DFT results

a-Ga-Zn-O (cation ratio Ga:Zn = 1:5), O atom (bonded to 4 Zn; 3.11 Å from the defect) at interstitial H (charge +1; as a hydroxyl; nearest metals Zn at 2.5 Å, Zn at 2.5 Å, Ga at 2.7 Å, Zn at 2.9 Å and Zn at 3.3 Å) by LAK on r²SCAN geometries (remark: such values missed their lab check; a learned potential made the glass) -> nuclear quadrupole coupling constant C_Q of ¹⁷O 2.83 MHz
a-In-Zn-O (cation ratio In:Zn = 2:1), O atom (bonded to 3 In and 1 Zn; 3.91 Å from the defect) at an O vacancy (charge +2; the missing O was bonded to 2 In and 1 Zn; nearest metals In at 2.1 Å, Zn at 2.4 Å, In at 3.0 Å, Zn at 3.0 Å and In at 3.2 Å) by HSE06 on r²SCAN geometries (remark: such values missed their lab check; a learned potential made the glass; includes a lasting rearrangement of the glass) -> nuclear quadrupole coupling constant C_Q of ¹⁷O 2.06 MHz
a-In-Ga-O (cation ratio In:Ga = 1:2), O atom (bonded to 4 In at 2.13 to 2.34 Å), quenched structure 6, no defects by HSE06 on r²SCAN geometries (remark: such values missed their lab check; a learned potential made the glass) -> nuclear quadrupole coupling constant C_Q of ¹⁷O -3.22 MHz
amorphous InGaZnO_x (In/Ga/Zn molar ratio 1/3/2), O atom (bonded to 3 Ga at 1.83 to 1.92 Å), quenched structure 8, no defects by r²SCAN (remark: such values missed their lab check; a learned potential made the glass) -> nuclear quadrupole coupling constant C_Q of ¹⁷O 6.55 MHz, EFG asymmetry parameter η 0.05
a-In-Zn-O (cation ratio In:Zn = 5:1), O atom (bonded to 2 In and 1 Zn; to 3 In without the defect; 1.69 Å from the defect) at interstitial H (charge -1; as a hydroxyl; nearest metals Zn at 2.2 Å, In at 2.3 Å, In at 2.6 Å, In at 2.8 Å and In at 3.4 Å) by LAK on r²SCAN geometries (remark: such values missed their lab check; a learned potential made the glass; it may ionize in a larger cell; metals trap two of the electrons, and in HSE06 such forms are almost never as stable as charge +1) -> nuclear quadrupole coupling constant C_Q of ¹⁷O 3.70 MHz
amorphous InGaZnO_x (In/Ga/Zn molar ratio 2/3/1), O atom (bonded to 1 Ga and 2 Zn; 2.59 Å from the defect) at an O vacancy holding one H (charge -1; as H on metal; the missing O was bonded to 1 In and 2 Ga; nearest metals Ga at 1.7 Å, In at 1.8 Å, Ga at 2.1 Å, Ga at 3.0 Å and Ga at 3.5 Å) by HSE06 on r²SCAN geometries (remark: such values missed their lab check; a learned potential made the glass; the structure isn't a minimum in HSE06; metals trap two of the electrons, and in HSE06 such forms are almost never as stable as charge +1; includes a lasting rearrangement of the glass) -> nuclear quadrupole coupling constant C_Q of ¹⁷O 4.43 MHz
a-In-Zn-O (cation ratio In:Zn = 1:2), O atom (bonded to 2 In and 2 Zn; 2.63 Å from the defect) at an O vacancy holding two H (charge +2; as one H on metal and a hydroxyl; the missing O was bonded to 2 In and 2 Zn; nearest metals In at 2.1 Å, Zn at 2.1 Å, Zn at 2.4 Å, In at 2.8 Å and Zn at 3.0 Å) by HSE06 on r²SCAN geometries (remark: such values missed their lab check; a learned potential made the glass) -> nuclear quadrupole coupling constant C_Q of ¹⁷O 2.27 MHz
amorphous InGaZnO_x (In/Ga/Zn molar ratio 1/4/1), O atom (bonded to 2 Ga and 2 Zn; 3.03 Å from the defect) at an O vacancy (charge +2; the missing O was bonded to 2 Ga and 1 Zn; nearest metals Ga at 2.3 Å, Zn at 2.4 Å, Ga at 2.6 Å, Ga at 3.5 Å and Ga at 3.6 Å) by LAK on r²SCAN geometries (remark: such values missed their lab check; a learned potential made the glass; the sign means little, as η is near 1) -> nuclear quadrupole coupling constant C_Q of ¹⁷O -2.29 MHz